crystal; space group; theory; enthalpy of formation [eV/atom]
LiPbF3; R3m; DFT-r2SCAN; -2.8
AgHg2BTe4; I-4; DFT-HSE06; -0.1
CdYZn4; P6/mmm; MS2; -0.3
WSi5C6; P3m1; MS-PBEl; 0.0
V4Ir; C2/m; MACE-MPA-0 (machine-learned potential); -0.3
Ba6MgZnSe8; R32; DFT-PBEsol; -1.7
Na2BaSiTe4; I-42m; DFT-PBEsol; -0.8
chalcopyrite AuInTe2; -; PET-OMat-S (machine-learned potential); -0.3
Na2HgSnSe2S2; C2; DFT-PBEsol; -0.6
BeAgAuSiS4; I-4; PET-OMat-S (machine-learned potential); -0.5
Mo3Al; Cmcm; SevenNet-l3i5 (machine-learned potential); -0.1
In2Al5P3As4; R3m; DFT-r2SCAN; -0.6
AlAsS3Se; P1; DFT-r2SCAN; -0.5
Sr3OS2; P-3m1; SevenNet-l3i5 (machine-learned potential); -2.3
ScZrP2; I41/amd; DFT-PBEsol; -1.5
Cu2PbCl6; R3; r2SCAN+D3(BJ); -0.8